compound & case & functional & remark & migration barrier of the Ru self-interstitial (along [2-1-10]) [eV] & migration barrier of the Ru self-interstitial (along [01-10]) [eV] \\
\hline
Ru self-diffusion along the coincidence interface of Ru(0001) with β-Si3N4(0001) & commensurate 25:3 interface supercell, rotated 30°, Si$_3$N$_4$ strained 2.6%/2.6% & DFT (PBEsol) & the same calculation in r2SCAN missed its lab check; an idealized interface & 2.37 & 2.37 \\